DFT results

HfMoSb4 (Cm), (010) face, 3.6-Å-thick slab
functional: r²SCAN
surface energy: 0.9 J/m²

MgScRhPd (F-43m), (110) face, 4.5-Å-thick slab
functional: BLYP
remark: doubtful: it includes the strain energy of another functional's geometry
surface energy: 1.0 J/m²

Ag8Ge (I4/mmm), (100) face, 17.2-Å-thick slab
functional: DFT-LDA
remark: doubtful: it includes the strain energy of another functional's geometry
surface energy: 1.3 J/m²

Ti4MnBi2 (I4/mcm), (101) face, 8.9-Å-thick slab
functional: PET-OMat-S (machine-learned potential)
surface energy: 1.4 J/m²

Pt3In8Ga (Pm-3m), (111) surface, 11.1 Å film
functional: MS-PBEl
remark: doubtful: it includes the strain energy of another functional's geometry
surface energy: 0.7 J/m²

CaAg2Ga (Pnma), (100) surface, 7.7 Å film
functional: MS-B86bl
remark: doubtful: it includes the strain energy of another functional's geometry
surface energy: 0.9 J/m²

Ca2AlNbO6 (P21/c), (010) face, 5.4-Å-thick slab
functional: HSE
surface energy: 1.1 J/m²

Ga2Al3 (R-3m), (10-11) face, 10.0-Å-thick slab
functional: PET-OMat-S (machine-learned potential)
surface energy: 0.6 J/m²

Rb2AgPS4 (P-1), (001) face, 10.1-Å-thick slab
functional: mBEEF
remark: doubtful: it includes the strain energy of another functional's geometry
surface energy: 0.2 J/m²

Cd2P3I (C2/c), (010) face, 4.6-Å-thick slab
functional: BEEF-vdW
remark: doubtful: it includes the strain energy of another functional's geometry
surface energy: 0.7 J/m²

AgInGeO4 (I-4), (100) face, 8.1-Å-thick slab
functional: SOGGA
remark: doubtful: it includes the strain energy of another functional's geometry
surface energy: 0.7 J/m²

SrTiSn3 (P63/mmc), (11-20) face, 10.4-Å-thick slab
functional: GGA-PBEsol
surface energy: 1.0 J/m²

Ca2AuGa (Fm-3m), (110) face, 7.6-Å-thick slab
functional: r²SCAN
surface energy: 0.8 J/m²

Y3ScIr4 (P4/mmm), (110) face, 9.3-Å-thick slab
functional: HSE
remark: doubtful: it includes the strain energy of another functional's geometry
surface energy: 1.7 J/m²

In4AlP2As3 (Cm), (010) face, 6.3-Å-thick slab
functional: HISS
remark: doubtful: it includes the strain energy of another functional's geometry
surface energy: 0.8 J/m²

La2ZnPtO6 (P21/c), (010) surface, 11.4 Å film
functional: HSE
remark: doubtful: it includes the strain energy of another functional's geometry
surface energy: 1.4 J/m²

HgTl4S2 (P-1), (100) face, 15.5-Å-thick slab
functional: r²SCAN
surface energy: 0.2 J/m²

Ti5V7 (P-3m1), (10-10) surface, 4.3 Å film
functional: MEAM (force field)
surface energy: 2.7 J/m²

MgNi2In4 (R-3m), (10-11) face, 11.1-Å-thick slab
functional: PET-OMat-S (machine-learned potential)
surface energy: 0.7 J/m²

MnCu3Al4 (P4/mmm), (110) surface, 8.2 Å film
functional: r²SCAN
surface energy: 1.2 J/m²

Y2NiAs2 (P63/mmc), (11-20) face, 8.1-Å-thick slab
functional: DFT-LDA
remark: doubtful: it includes the strain energy of another functional's geometry
surface energy: 1.6 J/m²

BeAs2 (P21/c), (100) face, 8.4-Å-thick slab
functional: GGA-PBEsol
surface energy: 0.6 J/m²

Y5ScAl4 (P4/mmm), (110) face, 7.5-Å-thick slab
functional: r²SCAN+SOC
remark: doubtful: it includes the strain energy of another functional's geometry
surface energy: 1.2 J/m²

InSnSb (P3m1), (11-20) face, 6.4-Å-thick slab
functional: GGA-PBEsol
surface energy: 0.4 J/m²

PtNi2Cu3 (Cm), (010) surface, 7.8 Å film
functional: vdW-DF-C09
remark: doubtful: it includes the strain energy of another functional's geometry
surface energy: 2.7 J/m²

Cr2Co (I4/mmm), (001) face, 11.1-Å-thick slab
functional: HSE
remark: doubtful: it includes the strain energy of another functional's geometry
surface energy: 3.9 J/m²

tetragonal Heusler FeRh2Sn, (100) face, 8.2-Å-thick slab
functional: HSE03
remark: doubtful: it includes the strain energy of another functional's geometry
surface energy: 1.8 J/m²

CaAg2Ga2 (P4/nmm), (100) face, 4.3-Å-thick slab
functional: r²SCAN
remark: doubtful: it includes the strain energy of another functional's geometry
surface energy: 0.9 J/m²

VW4Si3 (I4/mcm), (100) face, 9.6-Å-thick slab
functional: GGA-PBEsol
surface energy: 3.3 J/m²

Mg2LaZn2Sn2 (R-3m), (11-20) face, 9.4-Å-thick slab
functional: GGA-PBEsol
surface energy: 0.7 J/m²

ThIrBi (F-43m), (110) face, 9.6-Å-thick slab
functional: PET-MAD-S 1.6+D3(BJ) (machine-learned potential)
surface energy: 1.3 J/m²

Sc2N (P63mc), (11-20) face, 6.4-Å-thick slab
functional: r²SCAN+D3(BJ)
remark: doubtful: the cells may differ in a second way, such as a distortion that only some of them made, so their differences needn't come from the stated change
surface energy: 2.0 J/m²